compound & system & method & remark & SD over atoms of the O 1s chemical shift (initial state) [eV] & most negative O 1s core-level binding-energy shift from the average (initial-state approximation) [eV] & largest positive deviation of the initial-state O 1s core-electron binding energy (CEBE) from its mean over the atoms [eV] \\
\hline
amorphous oxide of Ga and Zn in the atomic ratio 5:1 & 102 O atoms, pristine, quenched model 4 & r2SCAN & not checked against measurements; a learned potential made the glass & 0.34 & -1.50 & 0.96 \\